Simulation summary

* CsCl-type indium monoselenide: r2SCAN theoretical band gap 0.00 eV; vs measured: InSe (phase not stated): band gap = 1.3 eV (300 K)
* Se4WZr (Cmm2, #35): PET-MAD-S 1.6 (machine-learned potential) (remark: doubtful: it includes the strain energy of another functional's geometry) heat of formation -0.95 eV atom⁻¹
* rock-salt barium sulfide, +0.8% biaxial strain parallel to (111): r2SCAN0 theoretical band gap 3.97 eV; vs measured: unstrained BaS (rock salt, Fm-3m): band gap = 3.8 eV (indirect)
* copper germanium sulfide (Imm2, #44), under an applied pressure of 2.5 GPa: r2SCAN volume 17.8 Å3/atom
* CsI5Zn2 (C2, #5): r2SCAN bulk modulus K 8 GPa
* silver indium telluride (Pca21, #29): HSE06 median optical transition energy 3.601 eV
* BrCrTe (C2/m, #12): LDA (remark: doubtful: the gap is so narrow that the bands may be inverted) conduction-band effective mass 0.51 m_e
* Ca3Al2O6 (I4/mmm): MACE-MPA-0+D3(BJ) (machine-learned potential) heat of formation -3.23 eV atom⁻¹; vs measured: Ca3Al2O6 (Pa-3): formation enthalpy = -3587.8 kJ/mol, or -3.3805 eV/atom (298.15 K)